Calculated properties

| crystal | space group | functional | remark | formation energy [eV/atom] |
|---|---|---|---|---|
| LiCuAl$_2$Se$_4$ | I$\bar{4}$2m | MS2 | doubtful: it includes the strain energy of another functional's geometry | -0.9 |
| Ga$_4$NSbPAs | I$\bar{4}$ | MS-B86bl | - | -0.1 |
| Mg$_4$Pt$_3$AuAl$_2$ | C2 | r²SCAN | - | -0.8 |
| Ti$_2$MoGe$_2$Si$_4$ | C222 | revTPSS | - | -0.6 |
| CsNbS$_2$ | P$\bar{6}$m2 | PBEsol | - | -1.2 |
| CoPt$_2$Si$_6$ | P$\bar{3}$m1 | LDA | doubtful: it includes the strain energy of another functional's geometry | -0.5 |
| Sr4S3Se | Pm-3m | r²SCAN | - | -2.5 |
| BaAu2Ga2 | I4/mmm | LDA | - | -0.6 |